MoCl5 adsorbed on a full inhibitor layer of ethanol (bound by EtOH + OH* → C2H5O* + H2O; 3.4 per nm²) on amorphous SiO2 surface bearing 4.1 OH groups per nm² (simulation cell cross-section 1.45 nm²) was studied in transition-state theory on HSE06-D3(BJ)//r2SCAN+rVV10 (remark: not checked against measurements; one patch of a glass that a learned potential made; the slab has a lower form; with estimated vibrations), where its Arrhenius activation energy Ea,des for desorption of the intact molecule, T = 400 °C equals 0.67 eV, its log10(k_des/s⁻¹) for molecular desorption at 250 °C equals 10.1, its log10(k_des/s⁻¹) for molecular desorption at 400 °C equals 11.6 and its log10(k_des/s⁻¹) for molecular desorption at 550 °C equals 12.4.